A Ga atom (neighbours O at 1.82, 1.84, 1.88 and 1.89 Å; nearest metal In at 2.79 Å; 4.7 Å from the defect) at an O vacancy (charge +1; the missing O was bonded to 3 In and 1 Ga; nearest metals In at 2.0 Å, In at 2.3 Å, In at 2.5 Å, Ga at 2.7 Å and Zn at 3.5 Å) in InGaZnO4 in a low-density amorphous state at 4.75 g/cm³ was studied in HSE06 on r2SCAN geometries (remark: a learned potential made the glass; this form is never the stable one in HSE06), where its Ns↑ − Ns↓ in the atom's PAW sphere equals 0.004 electrons, its p component of the local spin magnetization in the PAW sphere equals 0.003 electrons and its nd↑ − nd↓ in the atom's PAW sphere equals 0.001 electrons.